Simulation summary

With optB88-vdW on rev-vdW-DF2 geometries, we obtain for an ordered monolayer of the sulfonic acid C8H18O3S (R-SO3H → RSO3* + ½ H2, R = octyl) on clean cobalt (0001) surface (1-molecule cell, 3.17 molecules/nm²) (remark: not checked against measurements; uncertain by about 0.2 μB) a Δμ_spin of the ferromagnetic slab (coated − uncoated) of 0.0 μB per molecule.